Computed values

cubic Mn3Rh [Pm-3m], (111) surface plane, 8.2 Å thick film; DFT-HSE06 (remark: doubtful: it includes the strain energy of another functional's geometry); surface energy per unit area: 2.38 J/m²
tetragonal SrAg2Al2 [P4/nmm], (110) surface plane, 8.8 Å thick film; r2SCAN+SOC; workfunction: 3.73 eV